First-principles data

PET-MAD-S 1.6 (machine-learned potential) predicts that MgHg4Te5 in R3m has a mean atomic volume of 35 Å³ per atom.
DD-RSH-CAM predicts that CdZn$_3$Se$_3$Te in #156 (using the MgZn$_3$Se$_3$Te cell parameters) has a calculated band gap of 1.9 eV.
GGA-PBEsol predicts that Hf$_5$ZrO$_6$ in #174 ([1$\bar{1}$00]–[0001] shear strain: +3%) has a min. optical phonon freq. at Γ (imag. as negative) of 129.2 cm-1.
PET-OMat-S (machine-learned potential) predicts that Au2In2PdSb in R3m has an E$_{form}$ of -0.2 eV per atom.
r²SCAN gives K$_2$AcLaO$_4$ in #10 a static dielectric constant ε$_0$ of 18.
HSE06+D3(BJ) gives ScBiO$_2$I$_2$ in #99 a calculated band gap of 3.0 eV.
r²SCAN predicts that Ge$_5$SSe$_3$Te in #160 ((0001) biaxial strain, ε = +1%) has a lattice parameter a of 3.986 Å, a lattice constant c of 52.59 Å, a D$_{calc}$ of 5.232 g/cm³, a mean nearest-neighbor separation of 2.657 Å, a minimum distance from Te to its nearest neighbors of 2.771 Å and a maximum first-shell bond length around tellurium of 3.258 Å.
HISS predicts that HfRuRhIn in #216 has a mean atomic volume of 16 Å³ per atom.
r²SCAN+rVV10 predicts that Ta$_3$NbCo$_4$Ge$_4$ in #215 (uniaxial [110] strain of +1%) has a mean atomic volume of 15 Å³ per atom.
GGA-PBEsol gives Al6Si5 in R-3c (-2.4% biaxial strain in the (0001) plane) a total energy per atom referenced to zero strain of 10.90 meV per atom and a mean biaxial stress (tension positive) of -3.897 GPa.
GGA-PBEsol gives CaCdAsH in #186 an E$_{form}$ of -0.6 eV per atom.
PET-MAD-S 1.6 (machine-learned potential) predicts that BaSiF$_6$ in #166 (+3% [0001] uniaxial strain, lateral dimensions fixed) has a min. optical phonon freq. at Γ (imag. as negative) of -37.76 cm-1.
r²SCAN+SOC predicts that CaAgIn$_2$ in #160 has a density of states within about 0.2 eV of the Fermi energy of 0.348 states/eV per atom and a Fermi-surface average of v$_F$ of 8.025 10⁵ m/s.
HSE gives BeZn$_2$Te$_3$ in #156 a mean atomic volume of 27 Å³ per atom.
PET-OMAD-S (machine-learned potential) predicts that Mo$_2$RhIr in #47 has a bulk elastic modulus of 276 GPa.
r²SCAN predicts that Cu2CdGeTe4 in I-42m has a lattice parameter a of 6.182 Å, a lattice constant c of 12.00 Å, a D$_{calc}$ of 5.958 g/cm³, a mean nearest-neighbor separation of 2.614 Å and a mean separation ⟨d⟩ between copper and its 4 closest neighbors of 2.572 Å. When it is measured, a = 6.14 Å (tetragonal, XRD) and the density is 6.12 g/cm³ (stannite, 300 K, X-ray).
PBEsol+DMFT gives TiBaN2 in P4/nmm, tetragonal (cell parameters taken from BaHfN2) a highest long-lived on-site d-electron moment in the paramagnetic (PM) phase of 0.015 μ_B and a maximum equal-time d-shell moment of 1.384 μ_B.
r²SCAN predicts that Cs$_5$HBr$_4$ in #12 has a static dielectric constant ε$_0$ of 6.
LDA predicts that Sr$_2$AgMg in #38 has a mean atomic volume of 32 Å³ per atom.
PET-OMat-S (machine-learned potential) gives BeSnPAs in #9 a Hill-averaged shear modulus G$_H$ of 43.84 GPa, a Young's modulus (Voigt–Reuss–Hill average) of 107.5 GPa, a Voigt-Reuss-Hill Poisson ratio ν$_{VRH}$ of 0.226, a v$_L$ (polycrystal) of 5.228 km/s, a polycrystalline transverse sound velocity of 3.109 km/s and a Debye temperature (elastic) of 369.2 K.
r²SCAN predicts that Al$_3$NPAs in #156 ((11$\bar{2}$0) biaxial strain, ε = +0.5%) has a total energy per atom referenced to zero strain of 0.400 meV per atom and a mean biaxial stress (tension positive) of 0.859 GPa.
HSE predicts that La$_2$Ag$_2$ZnHgGa$_4$ in #21 has a mean atomic volume of 21 Å³ per atom.
HSE06+D3(BJ) gives tetragonal SnO (-3% [110] uniaxial strain, lateral dimensions fixed) a density of states within about 0.2 eV of the Fermi energy of 0.051 states/eV per atom, a total energy per atom referenced to zero strain of 10.08 meV per atom and a uniaxial stress (tension positive) of -6.622 GPa.
GGA-PBEsol gives Ca$_2$HgO$_3$ in #166 an E$_{form}$ of -2.2 eV per atom.